Computed values

r2SCAN+rVV10 run on Pca2_1 ZrO2 (100) slab in vacuum (6 cation layers), polar axis [001], F-substituted surfaces, 2 O per 26 Å² on each face exchanged for 2 F apiece (remark: not checked against measurements) finished: γ_surf (mean of both faces, relative to the crystal and free HF and H2O at 0 K) = -1.1 J m⁻², total energy referenced to the monoclinic (P21/c) bulk crystal and isolated HF and H2O at T = 0 K = -259.3 meV per cation, bulk energy difference ΔE, parent phase minus monoclinic (P21/c) phase = 34.8 meV per cation, oxygen-to-fluorine substitution energy of the bare film per O replaced by 2 F (reactant HF, byproduct H2O, negative if favorable) = -2.301 eV, size of the vacuum-level shift from one face to the other = 0.00 eV, ionisation potential shift relative to the clean slab (measured from the bulk valence band maximum, averaged over the two faces) = 1.59 eV
PBEsol on r2SCAN+rVV10 geometries run on a free-standing (101) film of 8 cation layers cut from polar orthorhombic (Pca21) HfO2, polar axis c, with 1 × (F⁻ added on the positive face and H⁺ added on the negative face) per 36 Å² cell (remark: not checked against measurements) finished: γ_surf (mean of both faces, relative to the crystal and free HF at 0 K) = 1.2 J m⁻², energy measured from the monoclinic (P21/c) bulk and a reservoir of free HF at 0 K = 389.4 meV per cation, bulk energy difference ΔE, parent phase minus monoclinic (P21/c) phase = 60.0 meV per cation, adsorption energy ΔE_ads of HF on the bare slab, normalized per pair of surface charges added (negative if stabilizing) = -3.679 eV
r2SCAN on r2SCAN+rVV10 geometries run on unsupported 6-cation-layer Hf0.5Zr0.5O2 (001) slab cleaved from the monoclinic P21/c phase, 1 × (2 N replacing 3 O) per 27 Å² on each of the two faces, Hf planes alternating with Zr planes (remark: not checked against measurements) finished: γ_surf (mean of both faces, relative to the crystal and free NH3 and H2O at 0 K) = 5.0 J m⁻², total energy referenced to the monoclinic (P21/c) bulk crystal and isolated NH3 and H2O at T = 0 K = 1395.9 meV per cation, bulk energy difference ΔE, parent phase minus monoclinic (P21/c) phase = 0.3 meV per cation, net energy cost per swap of 3 O in the bare film for 2 N, supplied by NH3 with loss of H2O (negative if downhill) = 5.601 eV, size of the vacuum-level shift from one face to the other = 0.07 eV